First-principles data

Calculations on the reaction O-H* + Si2H6 → O-SiH2(SiH3)* + H2 on amorphous HfO₂ surface with an OH density of 6.7 nm⁻² (1.19 nm² cell) with optB88-vdW//r2SCAN+rVV10 (remark: not checked against measurements; one patch of a glass that a learned potential made) yield an E(adsorbed products) − E(separated reactants) of -0.73 eV, a reaction energy from the separated reactants to the separated products of -0.61 eV and a byproduct desorption energy, E_des of 0.12 eV.
Calculations on the reaction [C5H14NSi]* + HfCpCl3 → Cl* + [C5H14NSi]Hf(C5H5)Cl2* (HfCpCl3 = trichloro(cyclopentadienyl)hafnium) at a full inhibitor layer of (dimethylamino)trimethylsilane (bound by SiMe3(NMe2) → SiC5H14N* + ½ H2; 1.9 per nm²) on bare Ru(0001) (1.57 nm² cell, gas at 10 Pa) with transition-state theory on rev-vdW-DF2//r2SCAN+rVV10 (remark: not checked against measurements; an unconfirmed saddle; with estimated vibrations) yield a log10[k(250 °C)/s⁻¹] for the adsorbed precursor state reacting of -0.1.
Calculations on the reaction O-H* + Ru(tmm)(CO)3 → O-Ru(CO)3(tmm·H)* (Ru(tmm)(CO)3 = tricarbonyl(trimethylenemethane)ruthenium) at a full inhibitor layer of butanethiol (bound by BuSH → C4H9S* + H*; 0.7 per nm²) on amorphous SiO₂ after drying, with exposed, strained Si and a free OH coverage of 1.4 per nm² (1.45 nm² cell, gas at 10 Pa) with transition-state theory on ωB97M-V//r2SCAN+rVV10 (remark: not checked against measurements; from a constrained structure, not a true saddle; one patch of a glass that a learned potential made; the product can fall back, so it assumes a further step that takes 1 s; the slab has a lower form; the true top may be higher; with estimated vibrations) yield a log10 of the net rate per site in s⁻¹ at 150 °C, ignoring competing reactions of -9.0, a log10 of the net rate per site in s⁻¹ at 250 °C, ignoring competing reactions of -7.5 and a log10 of the net rate per site in s⁻¹ at 350 °C, ignoring competing reactions of -6.9.
Calculations on the reaction HfCl4 → HfCl4* (between the inhibitors) at a full inhibitor layer of p-toluidine (bound by toluidine → C7H8N* + ½ H2; 4.0 per nm²), less one molecule per cell, on Cu (111), bare (1.48 nm² cell, gas at 10 Pa) with transition-state theory on rev-vdW-DF2//r2SCAN+rVV10 (remark: not checked against measurements; from a constrained structure, not a true saddle; the inhibitors move aside, over an unknown barrier; the top may be a constrained point on the way into the layer; with estimated vibrations) yield an Arrhenius parameter Ea for the rate constant from the adsorbed state at 250 °C of 0.68 eV, a log10[k(250 °C)/s⁻¹] for the adsorbed precursor state reacting of 6.6, a log10(k_−1/s⁻¹) for the reverse step at 250 °C of -3.6 and a log10 of the reactive sticking probability at 250 °C of -6.8.
With transition-state theory on r2SCAN+rVV10, we obtain for the reaction [C4H11O3Si]* + Mo(CO)6 → [C4H11O3Si]Mo(CO)5* + CO at a full inhibitor layer of butyltrihydroxysilane (bound by Si(nBu)(OH)3 → SiC4H11O3* + ½ H2; 5.6 per nm²) on clean TiN(100) (1.78 nm² cell, gas at 10 Pa) (remark: not checked against measurements; from a constrained structure, not a true saddle; the final products' energy is unknown; with estimated vibrations) a log10 of the net rate per site in s⁻¹ at 150 °C, ignoring competing reactions of -75.1, a log10 of the net rate per site in s⁻¹ at 250 °C, ignoring competing reactions of -61.1 and a log10 of the net rate per site in s⁻¹ at 350 °C, ignoring competing reactions of -51.6.
Calculations on the reaction Hf(MeCp)2Me(OMe) → C14H19HfO* + H* (by C-H scission; Hf(MeCp)2Me(OMe) = methoxo(methyl)bis(methylcyclopentadienyl)hafnium) at a full inhibitor layer of butanethiol (bound by BuSH → C4H9S* + ½ H2; 6.1 per nm²), less one molecule per cell, on W (110), bare (1.48 nm² cell) with rev-vdW-DF2//r2SCAN+rVV10 (remark: not checked against measurements; the reference layer relaxed to a lower form) yield an E(adsorbed products) − E(separated reactants) of 1.27 eV.